* ordered Zr0.5Ti0.5Se2 [P2/m], gallium incorporated on the titanium sublattice (GaTi), 1/4 substitution: HSE06 N(E) within ~0.4 eV of EF 0.202 states/eV per atom
* HfWTi2O8 [P-4m2]: r2SCAN+SOC N(E) within ~0.4 eV of EF 0.234 states/eV per atom
* Ru2Co5Cu5 [P3m1], nickel incorporated on the copper sublattice (NiCu) (site 3 of 5), doped with 20% nickel: BLYP N(E) within ~0.4 eV of EF 1.010 states/eV per atom, spin polarisation near the Fermi level -17.67 %, M_tot per cell 6.5 μ_B, maximum spin magnetic moment on a single atom 1.587 μ_B
* infinite-layer PrNiO2: PBEsol N(E) within ~0.4 eV of EF 1.663 states/eV per atom, spin polarisation near the Fermi level 83.18 %, maximum spin magnetic moment on a single atom 1.882 μ_B
* RuRhPtAl3 [Amm2]: HSE06 N(E) within ~0.4 eV of EF 0.165 states/eV per atom
* Ti3Cu2O [P4132], neutral copper vacancy (VCu), periodic cell with 24 atoms: HSE06 N(E) within ~0.4 eV of EF 0.668 states/eV per atom
* Ta4ZnC2P [P-6m2], germanium incorporated on the carbon sublattice (GeC), 1/8 substitution: PBEsol N(E) within ~0.4 eV of EF 0.337 states/eV per atom
* IrSn [P-3m1], arsenic incorporated on the tin sublattice (AsSn), 1/18 substitution: PBEsol N(E) within ~0.4 eV of EF 0.411 states/eV per atom
* Pt2Si3 [P63/mmc], Rh substituting for Pt, 6.25% Rh: r2SCAN+D3(BJ)-ATM+SOC N(E) within ~0.4 eV of EF 0.261 states/eV per atom
* CaMn4Al8 [I4/mmm], nickel incorporated on the manganese sublattice (NiMn), doped with 25% nickel: r2SCAN+rVV10 N(E) within ~0.4 eV of EF 0.437 states/eV per atom, spin polarisation near the Fermi level -29.54 %, M_tot per cell 8.84 μ_B, maximum spin magnetic moment on a single atom 3.212 μ_B
* NbRu2Pt [P4/mmm]: MS-B86bl N(E) within ~0.4 eV of EF 0.729 states/eV per atom
* Sc5Fe2Cu [Fmmm], Li substituting for Cu, 1 in 4: r2SCAN N(E) within ~0.4 eV of EF 1.085 states/eV per atom